Computed values

PBEsol gives Si: the Si(001) surface with 3 Cl added and 2 Si removed, structure 819b9d a ΔE vs. initial structure of -0.28 eV.
PBEsol predicts that SiO2: α-quartz with 2 B and 3 O added, in charge state −2, structure 8ac648 has a ΔE vs. initial structure of -1.13 eV.